Computed values

## AlIn2N3(10-10) surface (No. 164), slab thickness = 13.6 Å
r2SCAN results
avg. NN distance rNN: 2.116 Å
slab thickness between the outermost nuclei: 12.97 Å
minimum distance between any two atoms: 1.889 Å

## Cu2Pt3Fe(010) surface (No. 65), slab thickness = 17.5 Å
PBEsol results
avg. NN distance rNN: 2.602 Å
slab thickness between the outermost nuclei: 15.52 Å
minimum distance between any two atoms: 2.577 Å

## GaZnZr4C2(11-20) surface (No. 187), slab thickness = 8.2 Å
r2SCAN results
avg. NN distance rNN: 2.282 Å
slab thickness between the outermost nuclei: 6.563 Å
minimum distance between any two atoms: 2.153 Å

## RuSe2 (ruthenium diselenide) (No. 12), 2D sheet, thickness 1 layer
HSE06+D3 results
avg. NN distance rNN: 2.391 Å
separation of the outermost nuclei along the surface normal: 3.308 Å
lattice parameter a: 3.532 Å
lattice parameter b: 5.659 Å

## Ni4Pt3(11-20) surface (No. 166), slab thickness = 4.0 Å
r2SCAN results
avg. NN distance rNN: 2.443 Å
slab thickness between the outermost nuclei: 2.640 Å
minimum distance between any two atoms: 2.246 Å

## Mo3CsTe3(0001) surface (No. 176), slab thickness = 11.4 Å
r2SCAN results
avg. NN distance rNN: 2.859 Å
slab thickness between the outermost nuclei: 9.505 Å
minimum distance between any two atoms: 2.458 Å

## NiSc2As(010) surface (No. 38), slab thickness = 9.1 Å
r2SCAN results
avg. NN distance rNN: 2.558 Å
slab thickness between the outermost nuclei: 7.599 Å
minimum distance between any two atoms: 2.458 Å

## alpha-TiCl3 (R-3), sheet, 2 layers
r2SCAN+D3(BJ) results
remark: doubtful: the cells may be in different spin or electronic states, so their differences needn't come from the stated change
avg. NN distance rNN: 2.417 Å

## CoCu2Al8 (C2/m), (001) surface, 14.9 Å film
r2SCAN results
avg. NN distance rNN: 2.433 Å
slab thickness between the outermost nuclei: 14.02 Å
minimum distance between any two atoms: 2.297 Å

## BaVN3 (Cmcm), (100) surface, 8.5 Å film
PBEsol results
avg. NN distance rNN: 1.781 Å
slab thickness between the outermost nuclei: 6.642 Å
minimum distance between any two atoms: 1.246 Å

## Cu4Ru2La3(010) surface (No. 12), slab thickness = 8.4 Å
r2SCAN results
avg. NN distance rNN: 2.463 Å
slab thickness between the outermost nuclei: 7.189 Å
minimum distance between any two atoms: 2.277 Å

## ordered In0.2Ga0.8P0.4As0.6(100) surface (No. 119), slab thickness = 8.0 Å
HSE06 results
avg. NN distance rNN: 2.417 Å
slab thickness between the outermost nuclei: 6.546 Å
minimum distance between any two atoms: 2.333 Å

## ordered Rb0.5K0.5BiO2(100) surface (No. 5), slab thickness = 9.8 Å
HSE06 results
avg. NN distance rNN: 2.220 Å
slab thickness between the outermost nuclei: 8.793 Å
minimum distance between any two atoms: 2.043 Å

## AuAg (Imma), (001) surface, 10.1 Å film
r2SCAN results
avg. NN distance rNN: 2.866 Å
slab thickness between the outermost nuclei: 8.198 Å
minimum distance between any two atoms: 2.839 Å

## Pt2HfSe3Te3 (No. 8), 2D sheet, thickness 1 layer
r2SCAN+D3(BJ) results
avg. NN distance rNN: 2.615 Å
separation of the outermost nuclei along the surface normal: 3.406 Å
lattice parameter a: 3.846 Å
lattice parameter b: 19.25 Å

## In3ZnAg3(0001) surface (No. 194), slab thickness = 6.7 Å
r2SCAN results
avg. NN distance rNN: 2.759 Å
slab thickness between the outermost nuclei: 4.369 Å
minimum distance between any two atoms: 2.727 Å